Simulation summary

Experimentally, unstrained CrTe (NiAs type, P63/mmc) has an ordered moment of 2.45 μB (for Cr). With DFT (LDA), we obtain for NiAs-type CrTe in P63/mmc, No. 194 (-3% biaxial strain parallel to (0001)) a mean density of states in a window of roughly ±0.2 eV centred on E_F of 0.709 states/eV per atom, an average band velocity magnitude at E_F of 3.707 10⁵ m/s, a spin polarization near the Fermi level of 32.39 % and a largest local magnetic moment (spin contribution) of 3.533 μ_B.
Calculations on CsLaCl4 in R-3m, No. 166 (at p = 6 GPa) with DFT-PBEsol yield a relative volume change of -15.13 %.
With rigid-ion Morse (force field), we obtain for Mg3Co5O8 in P3m1, No. 156 (remark: not the ground state) a G_Hill of 32.07 GPa, an E_VRH of 88.17 GPa, a C11 of 170.4 GPa, a C12 of 110.2 GPa, a C13 of 97.56 GPa and a C33 of 127.1 GPa.
With PET-MAD-S 1.6 (machine-learned potential), we obtain for HfTi2C3 in C2/m, No. 12 (under uniaxial strain of -2% in the [100] direction) a mean atomic volume of 11 A^3/atom.
Calculations on LiCrPBr in P3m1, No. 156 (+3% biaxial strain parallel to (0001)) with hybrid DFT (HSE06) yield a net magnetization of 0.8 μ_B/atom.
With DFT-PBE, we obtain for ordered FeCoSb0.5As0.5 in F-43m, No. 216 a largest local magnetic moment (spin contribution) of 2.890 μ_B.
With DFT-PBE, we obtain for Rb6PbO5 in I4mm a ρ_calc of 4.933 g cm⁻³, an average nearest-neighbor distance of 2.533 Å, a cell parameter a of 8.945 Å, a unit-cell parameter c of 6.731 Å and an average distance from the Rb site to its first coordination shell of 2.928 Å.
With DFT-PBEsol, we obtain for ScY in R-3m (on the lattice of CeY) a mean density of states in a window of roughly ±0.2 eV centred on E_F of 2.007 states/eV per atom and an average band velocity magnitude at E_F of 2.360 10⁵ m/s.